{"formula": "TiB2", "sg": "P6/mmm", "case": "Pt migration by the interstitial mechanism", "xc": "DFT (r2SCAN)", "Bader charge on Pt at the saddle point [e]": -1.07, "magnetic moment of Pt at the transition state [μB]": 0, "saddle-point relaxation volume [Å^3]": 27.3, "d_min(Pt-B) at the TS [Å]": 1.98, "d_min(Pt-Ti) at the TS [Å]": 2.12}
{"formula": "(101)-oriented alpha-cristobalite SiO2 with 4.9 Q3 Si-OH surface sites per nm²", "case": "band of the bend of OH bonded to Hf (mixed with the bend of OH bonded to Hf and Si; Hf-O stretch of OH bonded to Hf; the lower in wavenumber of 2 such; one mode per cell) at the reacting site after the step Hf-O-H* + SiMe3(NMe2) → Hf-O-SiMe3* + HNMe2 (earlier: HfCl4 binds at O-H and loses Cl as HCl, then H2O replaces the grafted group's Cl with OH, releasing HCl (three times)), 1.6 nm² surface cell", "xc": "rev-vdW-DF2", "remark": "not checked against measurements; another conformer than in r2SCAN+rVV10; the product may have lower forms; less sure, as it couples to atoms that were held", "per-cell infrared absorption intensity for light polarized normal to the surface [km/mol]": 4.4}
{"formula": "Al substituting for Si at the Σ3 (112)[1-10] symmetric tilt grain boundary in fluorite CoSi2", "case": "2.89 solute atoms per nm²", "xc": "DFT (r2SCAN)", "minimum Al-Co internuclear distance [Å]": 2.35, "minimum Al-Si internuclear distance [Å]": 2.52, "Bader charge of the Al solute [e]": 2.18, "increase in normal expansion over the pure, solute-free grain boundary [Å]": 0.02}
{"formula": "SiMe3(NHSiMe3) adsorbed on GaN(0001), with NH2 on three in four of the top Ga atoms and NH3 on the rest", "case": "0.95 intact molecules per nm²", "xc": "r2SCAN+rVV10", "remark": "the slab has an unscreened polarization field", "energy cost of deforming the surface to its adsorbed geometry [eV]": 0.01, "molecular deformation energy on adsorption [eV]": 0.05, "E_int between the deformed adsorbate and surface [eV]": -0.64, "change in nonlocal dispersion energy on adsorption [eV]": -0.45}
{"formula": "splitting of surface-bound Si2H6 into 2 surface-bound SiH3 fragments on ruthenium(0001) with a pre-existing fluorine coverage of 11.8 atoms per nm²", "case": "supercell area of 1.02 nm²", "xc": "r2SCAN+rVV10//rev-vdW-DF2", "remark": "not checked against measurements; it may split as it lands; an adsorbed state may be short-lived", "reaction energy relative to isolated adsorbed species, without coadsorbate interactions [eV]": -0.75}
{"formula": "Mo(110)/w-Al0.67Sc0.33N(0001)/Mo(110) capacitor in short circuit", "case": "8 cation planes thick, ordered alloy with zigzag chains of the rarer cation, bcc Mo strained to fit the film, abrupt single-domain model, with 1/3 N removed for each outermost cation at its top interface", "xc": "RPBE on r2SCAN+rVV10 geometries", "remark": "not checked against measurements; such voltages were far off in lab checks, mostly with the wrong sign", "built-in voltage Vbi (top minus bottom electron barrier, D = 0) [V]": -0.31}
{"formula": "Ga vacancy near the interface between HfO2 and GaN(0001)", "case": "4.2 Å inside GaN from its N-polar (000-1) interface with HfO2 (interface 2), bonded to 4 N", "xc": "DFT (r2SCAN)", "remark": "one site in one model; the same calculation in HSE06 missed its lab check", "U_eff (q = -1) [eV]": 0.24, "U_eff (q = -2) [eV]": 0.41}
{"formula": "AlN", "case": "Pd_Al, charge 0, spin 3/2, about C3v symmetry, nucleus: Al with 4 N at 1.89 to 1.91 Å, 4.98 Å from the atom with the most spin", "xc": "r2SCAN on HSE06 geometries", "remark": "the isotropic part lacks core polarization", "isotropic ²⁷Al HFCC [MHz]": 2.00, "b(²⁷Al) = (A∥ − A_iso)/2 [MHz]": 0.38}
{"formula": "α-GeSe", "sg": "Pnma, No. 62", "case": "Sc_Ge", "xc": "r2SCAN+rVV10", "nearest-neighbour Sc–Se distance, charge state +1 [Å]": 2.69, "Sc dopant offset from the lattice site at q = +1 [Å]": 0.46, "nearest-neighbour Sc–Se distance, charge state -1 [Å]": 2.64, "Sc dopant offset from the lattice site at q = -1 [Å]": 0.47}
{"formula": "a-MgAl2O4", "case": "reaction Mg-O + HF → Mg-F + H-O of one molecule with one Mg-O bond, for cleavage of one typical Mg–O bond of length 2.32 Å, Mg center bound to 6 O, departing O bound to 2 Al and 2 Mg, angles at O of 84°, 91° and 134° to the bond", "xc": "PBE0-D3(BJ) on r2SCAN+rVV10 geometries", "remark": "a learned potential made the glass; the molecule falls apart with no barrier", "calculated HOMO–LUMO gap of the product cell at Γ [eV]": 5.92}
{"formula": "rutile GeO2", "case": "Al_i, charge state +3, free-carrier scattering neglected, defect concentration 1 × 10²⁰ cm⁻³, directionally averaged", "xc": "HSE06 (partly with r2SCAN force constants) + T-matrix and Boltzmann transport", "remark": "the same calculation in r2SCAN missed its lab check on dopants that give free carriers; the defect's scattering is probably a little low", "κL at 200 K [W/m·K]": 45.9, "κL at 400 K [W/m·K]": 24.6, "κL at 600 K [W/m·K]": 17.3}
{"formula": "a-Co35Ta65", "case": "MQ structure, ferromagnetic initial magnetization", "xc": "DFT (PBEsol)", "remark": "a learned potential made the glass", "N(EF) [states/(eV atom)]": 0.96}
{"formula": "lone niobium adatom on monolayer MoTe2", "case": "no reaction with the surface", "xc": "HSE06+D3(BJ)//r2SCAN+rVV10", "remark": "the same calculation in r2SCAN+rVV10 missed its lab check; rests on an intact structure that is metastable against reacting with the surface", "−E_ads, relative to the free atom (positive for stable adsorption) [eV]": 2.48}
{"formula": "ZrSiO4", "sg": "I41/amd, No. 141", "case": "(F_O–Y_Zr) defect complex, charge 0, atom: F with 1 Si at 1.66 Å, 1 Y at 2.33 Å and 1 Zr at 2.49 Å, part of the defect", "xc": "r2SCAN ΔSCF", "remark": "such values missed their lab check, which had only other elements", "F 1s XPS chemical shift vs. F on the O site (q = +1) [eV]": -0.30, "initial-state component of the F 1s XPS chemical shift, referenced to fluorine substituting for oxygen in the +1 charge state [eV]": -0.40, "final-state component of the F 1s CLS (vs. F_O with q = +1) [eV]": 0.10}
{"formula": "indium zinc oxide (amorphous, 1 In per 2 Zn)", "case": "O atom (bonded to 1 In and 3 Zn; 2.99 Å from the defect) at interstitial H (charge -1; as H on metal; nearest metals Zn at 1.6 Å, In at 1.8 Å, Zn at 2.3 Å, Zn at 3.3 Å and In at 3.4 Å)", "xc": "DFT (r2SCAN)", "remark": "not checked against measurements; a learned potential made the glass; usually not the lowest form at this charge; without the cell's charged background, about 0.2 eV higher per unit of positive charge; with the core hole its sign may differ", "initial-state chemical shift of the O 1s binding energy from its mean in the defect-free film [eV]": -0.14, "change in the atom's initial-state O 1s binding energy on introducing the defect [eV]": -0.01}
{"formula": "indium gallium oxide (amorphous, 2 In per 1 Ga)", "case": "O atom (bonded to 4 In at 2.13 to 2.26 Å), sample 5, generated by quenching, no defect introduced", "xc": "LAK on r2SCAN geometries", "remark": "such values missed their lab check; a learned potential made the glass", "¹⁷O QCC (C_Q) [MHz]": 1.95}
{"formula": "bixbyite In2O3", "sg": "Ia-3, No. 206", "case": "Be_In, charge +1, spin 1, on the In site with 6 O at a mean 2.19 Å, about C1 symmetry, nucleus: In with 6 O at 2.11 to 2.20 Å, 2.17 Å from the atom with the most spin", "xc": "hybrid DFT (HSE06)", "remark": "a lower, rearranged state exists; the isotropic part lacks core polarization", "smallest-magnitude principal component of the indium-115 hyperfine interaction [MHz]": -57.7, "principal ¹¹⁵In hyperfine coupling constant of intermediate magnitude [MHz]": -58.8, "A(¹¹⁵In) principal value (largest in magnitude) [MHz]": -63.6}
{"formula": "gallium zinc oxide (amorphous, 1 Ga per 2 Zn)", "case": "O atom (bonded to 3 Ga; 3.01 Å from the defect) at an O vacancy (charge 0; the missing O was bonded to 1 Ga and 2 Zn; nearest metals Zn at 1.3 Å, Ga at 1.6 Å, Zn at 1.7 Å, Zn at 3.4 Å and Ga at 3.5 Å)", "xc": "HSE06 on r2SCAN geometries", "remark": "such values missed their lab check; a learned potential made the glass", "¹⁷O QCC (C_Q) [MHz]": 6.04}
{"formula": "gaseous W(CO)5(py)", "case": "name: pentacarbonyl(pyridine)tungsten", "xc": "binary-encounter-Bethe (BEB) theory on G0W0 levels//ωB97X-D3(BJ)", "remark": "not checked against measurements", "maximum total electron-impact ionization cross section [Å²]": 35.2, "electron energy E_max at peak ionization cross section [eV]": 80}
{"formula": "In-Ga-Zn oxide (amorphous, 2:1:3 metal atomic ratio)", "case": "O atom (bonded to 4 In; 3.85 Å from the defect) at an O vacancy holding one H (charge +1; as H on metal; the missing O was bonded to 3 In and 1 Zn; nearest metals In at 2.0 Å, Zn at 2.3 Å, In at 2.4 Å, In at 2.5 Å and Zn at 2.8 Å)", "xc": "DFT (r2SCAN)", "remark": "not checked against measurements; a learned potential made the glass; without the cell's charged background, about 0.2 eV higher per unit of positive charge; with the core hole its sign may differ", "initial-state chemical shift of the O 1s binding energy from its mean in the defect-free film [eV]": 0.07, "change in the atom's initial-state O 1s binding energy on introducing the defect [eV]": 0.01}
{"formula": "orthorhombic antipolar Hf0.5Zr0.5O2 (space group No. 61, Pbca) containing aluminum on 12.5% of its cation sites and charge-balancing oxygen vacancies on 3.12% of its O sites", "case": "on a (001) polar-phase template at 0% epitaxial strain, in its own energetically favored orientation, one Hf14Zr14Al4O62 quasirandom configuration", "xc": "DFT (PBEsol)", "remark": "not checked against measurements", "minimum pseudocubic lattice parameter [Å]": 4.995, "second-longest pseudocubic lattice parameter [Å]": 5.009, "longest cell edge in the pseudocubic setting [Å]": 5.218}
{"formula": "(111) surface of germanium with every outermost atom terminated by a single hydrogen atom", "case": "etch step (*Ge)GeHCl2 + H2O(g) → *GeH + GeHCl2(OH)(g) (H2O breaking the last Ge-Ge back bond), cell area 1.25 nm²", "xc": "r2SCAN+rVV10", "remark": "not checked against measurements", "binding energy of the reactant to the surface (negative if bound) [eV]": -0.27, "E(separated products) − E(separated reactants) [eV]": 0.45, "energy of reaction from infinitely separated reactants to surface-bound products prior to desorption [eV]": 0.19, "desorption energy of the gas-phase product [eV]": 0.26}
{"formula": "H interstitial near the HfO2/GaAs(110) interface", "case": "0.0 Å into the GaAs from interface 2, the lower (110) face of GaAs against HfO2, bonded to 1 H at charge +1, bonded to 1 Hf at charge -1", "xc": "HISS", "remark": "one site in one model; the defect moves or rebonds away from this site; the same calculation in HSE06 missed its lab check", "thermodynamic charge transition level ε(+1/-1) referenced to the GaAs valence band maximum [eV]": 1.05}
{"formula": "low-density a-InGaZnO4 (ρ = 5.24 g/cm³)", "case": "O atom (of those within 4 Å) whose 1s level changes most at an O vacancy (charge +2)", "xc": "r2SCAN with half a core hole", "remark": "such values missed their lab check; a learned potential made the glass; some sites aren't minima in HSE06; most sites include a lasting rearrangement of the glass", "defect-induced shift of the O K-edge XANES centroid for the same atom (mean of 35 sites) [eV]": -0.20, "O K-edge absorption centroid shift relative to the same atom without the defect, minimum over 35 sites [eV]": -0.91, "change in centroid energy of an atom's O K-edge absorption on introducing the defect, highest of 35 sites [eV]": 0.38, "standard deviation (1σ) of the O K-edge absorption centroid shift over 35 sites [eV]": 0.29, "mean O K-edge XAS centroid shift for the 3 sites bonded to 1 Ga and 2 Zn, relative to the same atom in the defect-free structure [eV]": -0.15, "mean O K-edge XAS centroid shift for the 3 sites bonded to 2 In and 1 Ga, relative to the same atom in the defect-free structure [eV]": -0.17}
{"formula": "β-Si3N4(0001) (θ_Cl = 6.0 nm⁻², θ_NH = 6.0 nm⁻²)", "case": "etch step Cl2(g) → Cl (near the surface, with no covalent bond to it) + Cl (on the site's own Si), with the surface's Si-Cl parted, which frees Cl, where Cl isn't free, but shares its unpaired electron with Cl, 2.6 Å away (the first reaction of Cl2 near the Si-N back bond (to *N) of (*N)2(*NH)SiCl), 1.50 nm² supercell", "xc": "r2SCAN+rVV10", "remark": "its electronic state is in doubt", "Bader charge on the reacting Si atom in the transition state [e]": 3.11}
{"formula": "gaseous SeH(NiPr2)", "case": "name: (diisopropylamido)hydridoselenium", "xc": "G0W0@ωB97X-D3(BJ)//ωB97X-D3(BJ)", "negative of the energy of occupied level 1 relative to vacuum, counted from the highest, degenerate levels grouped [eV]": 8.5, "negative of the energy of occupied level 2 relative to vacuum, counted from the highest, degenerate levels grouped [eV]": 8.8, "negative of the energy of occupied level 3 relative to vacuum, counted from the highest, degenerate levels grouped [eV]": 11.4, "negative of the energy of occupied level 4 relative to vacuum, counted from the highest, degenerate levels grouped [eV]": 11.7, "negative of the energy of occupied level 5 relative to vacuum, counted from the highest, degenerate levels grouped [eV]": 12.1, "negative of the energy of occupied level 6 relative to vacuum, counted from the highest, degenerate levels grouped [eV]": 12.5}
{"formula": "aminated monoclinic HfO2(001) covered with bridging NH2 (3.8 per nm²) and bridging OH (3.8 per nm²)", "case": "band of the wag of NH2 bonded to two Hf (mixed with the twist of NH2 bonded to two Hf; 3 modes per cell) at the reacting site before the step N-H* + HfCl4 → N-HfCl3* + HCl, 1.1 nm² surface cell", "xc": "r2SCAN+rVV10", "remark": "such values missed their lab check in r2SCAN+rVV10", "harmonic wave number of the lowest-energy mode in the band [cm^-1]": 724, "harmonic frequency ω of the band's highest-frequency mode [cm^-1]": 733}
{"formula": "hydroxylated monoclinic ZrO2(-111), with 4.5 bridging OH per nm²", "case": "intact adsorbed Pt(MeCp)Me3, coverage 0.75 per nm²", "xc": "r2SCAN on r2SCAN+rVV10 geometries", "vacuum level with the adsorbate relative to that of the adsorbate-free surface [eV]": 0.01}
{"formula": "formation of [Ti(C2H6O7P2)(H2O)4]⁺ from [Ti(H2O)6]³⁺ and C2H6O7P2²⁻ in aqueous solution with release of 2 H2O", "case": "ligand, in any protonation state: 1-hydroxyethane-1,1-diphosphonate", "xc": "PBE0-D3(BJ)/SMD//B3LYP-D4 with no outer waters", "remark": "the same calculation in ωB97M-V/SMD missed its lab check; the method's mean absolute error on like measurements is 10.0 log units", "common logarithm of the equilibrium binding constant at 25 °C": 25.5}
{"formula": "hydroxyl-covered α-Al2O3(0001) bearing 5.1 bridging and 5.1 terminal OH per nm²", "case": "Cl atom (bonded to Al of the surface; accepting an H bond from O) of reacted SiH2Cl2 (split into ClH3OSi (with OH from the slab, with no bond to the surface) and Cl (on Al)), adsorbed at an areal density of 0.73/nm²", "xc": "PBEsol ΔSCF on r2SCAN+rVV10 geometries", "remark": "its lab check passed, but had no case like this; other products may be lower", "BE(Cl 2p3/2) relative to E_vac of the surface prior to adsorption (single-line experimental calibration) [eV]": 204.55}
{"formula": "MFM capacitor of tetragonal (P4mm) PbTiO3 (001) with its Ni-terminated NiAl(001) top and bottom electrodes shorted", "case": "16 cation planes thick, ending in TiO2 below and PbO above, CsCl-type NiAl strained to fit the film, abrupt single-domain model, at the bottom electrode", "xc": "RPBE on r2SCAN+rVV10 geometries", "remark": "the same calculation in r2SCAN+rVV10 missed its lab check; carriers spilled into the film in r2SCAN+rVV10, so barriers and fields reflect a pinned band edge, not the interface; includes any change in the interface's bonding", "ferroelectric modulation of the electron barrier height (polarisation away from minus towards the electrode) [eV]": 1.32}
{"formula": "the gas-phase dissociation SeH(OSiMe3)⁺ → SeH⁺ + OSiMe3", "xc": "ωB97M-V//ωB97X-D3(BJ)", "remark": "not checked against measurements", "energy of dissociation at 0 K [eV]": 4.17}